Computed values

Task: estimate the DFT (PBEsol) result for MgYPt₄ [F4̄3m].
Answer: Poisson's ratio ν_H in the Hill approximation 0.316, longitudinal wave velocity of the polycrystalline aggregate 4.492 km s⁻¹, polycrystalline transverse sound velocity 2.330 km s⁻¹ and elastic Debye temperature θ_D 298.5 K

Task: estimate the optPBE-vdW result for MgNbCu4 [F-43m].
Answer: Poisson's ratio ν_H in the Hill approximation 0.315, longitudinal wave velocity of the polycrystalline aggregate 5.166 km s⁻¹, polycrystalline transverse sound velocity 2.687 km s⁻¹ and elastic Debye temperature θ_D 369.4 K

Task: estimate the DFT (PBEsol) result for VAu [Pmma].
Answer: Poisson's ratio ν_H in the Hill approximation 0.359, longitudinal wave velocity of the polycrystalline aggregate 4.544 km s⁻¹, polycrystalline transverse sound velocity 2.134 km s⁻¹ and elastic Debye temperature θ_D 291.2 K

Q: What does DFT (PBEsol) give for Mg6ZrTe8 [Fm-3m]?
A: The Poisson's ratio ν_H in the Hill approximation is 0.243, the longitudinal wave velocity of the polycrystalline aggregate is 3.905 km s⁻¹, the polycrystalline transverse sound velocity is 2.276 km s⁻¹ and the elastic Debye temperature θ_D is 250.0 K.

Q: What does PBEsol+D3(BJ) give for BaRaCaSeO6 [F-43m]?
A: The Poisson's ratio ν_H in the Hill approximation is 0.252, the longitudinal wave velocity of the polycrystalline aggregate is 5.688 km s⁻¹, the polycrystalline transverse sound velocity is 3.275 km s⁻¹ and the elastic Debye temperature θ_D is 454.1 K.

Q: What does DFT-LDA give for rock-salt YAs [Fm-3m]?
A: The Poisson's ratio ν_H in the Hill approximation is 0.229, the longitudinal wave velocity of the polycrystalline aggregate is 5.312 km s⁻¹, the polycrystalline transverse sound velocity is 3.148 km s⁻¹ and the elastic Debye temperature θ_D is 364.0 K.

Task: estimate the hybrid DFT (HSE06) result for ScPt₇ [Fm3̄m].
Answer: Poisson's ratio ν_H in the Hill approximation 0.383, longitudinal wave velocity of the polycrystalline aggregate 4.129 km s⁻¹, polycrystalline transverse sound velocity 1.800 km s⁻¹ and elastic Debye temperature θ_D 243.1 K

Q: What does HSE03 give for Nb₆RuAu [Pm3̄]?
A: The Poisson's ratio ν_H in the Hill approximation is 0.314, the longitudinal wave velocity of the polycrystalline aggregate is 5.734 km s⁻¹, the polycrystalline transverse sound velocity is 2.988 km s⁻¹ and the elastic Debye temperature θ_D is 385.9 K.

Q: What does DFT (PBEsol) give for SrAgSCl [P4/nmm] (remark: doubtful: two programs disagree under PBEsol)?
A: The Poisson's ratio ν_H in the Hill approximation is 0.329, the longitudinal wave velocity of the polycrystalline aggregate is 3.840 km s⁻¹, the polycrystalline transverse sound velocity is 1.940 km s⁻¹ and the elastic Debye temperature θ_D is 231.2 K.

Q: What does DFT (PBEsol) give for calcium iron hydride (Ca₂FeH₆) [Fm3̄m]?
A: The Poisson's ratio ν_H in the Hill approximation is 0.205, the longitudinal wave velocity of the polycrystalline aggregate is 6.684 km s⁻¹, the polycrystalline transverse sound velocity is 4.073 km s⁻¹ and the elastic Debye temperature θ_D is 638.0 K.

Task: estimate the DFT (PBEsol) result for Ni₄InGe₃ [Im3̄m].
Answer: Poisson's ratio ν_H in the Hill approximation 0.423, longitudinal wave velocity of the polycrystalline aggregate 4.464 km s⁻¹, polycrystalline transverse sound velocity 1.635 km s⁻¹ and elastic Debye temperature θ_D 233.9 K

Task: estimate the DFT (r2SCAN) result for B2 PdCu [Pm3̄m].
Answer: Poisson's ratio ν_H in the Hill approximation 0.364

Task: estimate the DFT (PBEsol) result for Ba₂RuInO₆ [Fm3̄m] (remark: not the ground state).
Answer: Poisson's ratio ν_H in the Hill approximation 0.276, longitudinal wave velocity of the polycrystalline aggregate 6.068 km s⁻¹, polycrystalline transverse sound velocity 3.375 km s⁻¹ and elastic Debye temperature θ_D 468.2 K

Q: What does DFT (PBEsol) give for TaWCu₂ [Pm]?
A: The Poisson's ratio ν_H in the Hill approximation is 0.394, the longitudinal wave velocity of the polycrystalline aggregate is 4.406 km s⁻¹, the polycrystalline transverse sound velocity is 1.846 km s⁻¹ and the elastic Debye temperature θ_D is 257.9 K.

Q: What does DFT (PBEsol) give for TiAg₃Te₄ [P4̄3m]?
A: The Poisson's ratio ν_H in the Hill approximation is 0.395, the longitudinal wave velocity of the polycrystalline aggregate is 1.855 km s⁻¹, the polycrystalline transverse sound velocity is 0.773 km s⁻¹ and the elastic Debye temperature θ_D is 82.90 K.

Q: What does DFT (PBEsol) give for CdSc₃O [Pm3̄m]?
A: The Poisson's ratio ν_H in the Hill approximation is 0.207, the longitudinal wave velocity of the polycrystalline aggregate is 6.381 km s⁻¹, the polycrystalline transverse sound velocity is 3.880 km s⁻¹ and the elastic Debye temperature θ_D is 497.5 K.

Q: What does PBEsol+D3(BJ) give for ordered Mg₁.₇₅Zn₀.₂₅Sn [P4̄3m]?
A: The Poisson's ratio ν_H in the Hill approximation is 0.308, the longitudinal wave velocity of the polycrystalline aggregate is 4.390 km s⁻¹, the polycrystalline transverse sound velocity is 2.313 km s⁻¹ and the elastic Debye temperature θ_D is 266.5 K.

Q: What does hybrid DFT (HSE06) give for PdZn₃N [Pm3̄m]?
A: The Poisson's ratio ν_H in the Hill approximation is 0.381, the longitudinal wave velocity of the polycrystalline aggregate is 4.530 km s⁻¹, the polycrystalline transverse sound velocity is 1.988 km s⁻¹ and the elastic Debye temperature θ_D is 280.1 K.

Q: What does DFT (PBEsol) give for CaCu₄Tl [F4̄3m]?
A: The Poisson's ratio ν_H in the Hill approximation is 0.309, the longitudinal wave velocity of the polycrystalline aggregate is 4.130 km s⁻¹, the polycrystalline transverse sound velocity is 2.172 km s⁻¹ and the elastic Debye temperature θ_D is 290.7 K.

Q: What does HSE03 give for HfTi₃CN₃ [Pm3̄m]?
A: The Poisson's ratio ν_H in the Hill approximation is 0.224, the longitudinal wave velocity of the polycrystalline aggregate is 8.489 km s⁻¹, the polycrystalline transverse sound velocity is 5.064 km s⁻¹ and the elastic Debye temperature θ_D is 771.4 K.

Q: What does hybrid DFT (HSE06) give for In₃BN₄ [P4̄3m]?
A: The Poisson's ratio ν_H in the Hill approximation is 0.291, the longitudinal wave velocity of the polycrystalline aggregate is 6.605 km s⁻¹, the polycrystalline transverse sound velocity is 3.587 km s⁻¹ and the elastic Debye temperature θ_D is 515.1 K.

Q: What does hybrid DFT (HSE06) give for HfFeIrGa [F4̄3m]?
A: The Poisson's ratio ν_H in the Hill approximation is 0.253, the longitudinal wave velocity of the polycrystalline aggregate is 5.229 km s⁻¹, the polycrystalline transverse sound velocity is 3.007 km s⁻¹ and the elastic Debye temperature θ_D is 407.0 K.

Task: estimate the hybrid DFT (HSE06) result for Nb₃Ni [Pm3̄n].
Answer: Poisson's ratio ν_H in the Hill approximation 0.305, longitudinal wave velocity of the polycrystalline aggregate 6.010 km s⁻¹, polycrystalline transverse sound velocity 3.181 km s⁻¹ and elastic Debye temperature θ_D 418.9 K

Q: What does DFT (PBEsol) give for Nb₆PtAl [Pm3̄]?
A: The Poisson's ratio ν_H in the Hill approximation is 0.314, the longitudinal wave velocity of the polycrystalline aggregate is 5.668 km s⁻¹, the polycrystalline transverse sound velocity is 2.953 km s⁻¹ and the elastic Debye temperature θ_D is 383.0 K.